{"compound": "Mg2Pd3Cu3", "space_group": "Pmmm", "system": "Ag substituting for Cu (next to 4 Cu, 4 Mg and 4 Pd), 1 in 12", "method": "hybrid DFT (HSE06)", "density of states within about 0.4 eV of the Fermi level [states/eV per atom]": 0.180}
{"compound": "PbCd3S4", "space_group": "Cm, #8", "method": "DD-r2SCANH", "calculated band gap [eV]": 2.56}
{"compound": "Co8Cu", "space_group": "I4/mmm, #139", "method": "DFT-PBEsol", "elastic constant C13 [GPa]": 188.0, "elastic constant C33 [GPa]": 313.2, "elastic constant C44 [GPa]": 159.5, "largest spin moment on one atom [μB]": 1.633, "Poisson's ratio (Hill average)": 0.300, "longitudinal speed of sound in a polycrystal [km/s]": 6.300}
{"compound": "RbTl3I4", "space_group": "Cmmm, #65", "system": "neutral H_{i} defect, 32-atom cell", "method": "DSH", "remark": "doubtful", "calculated widest gap near the Fermi level [eV]": 2.038}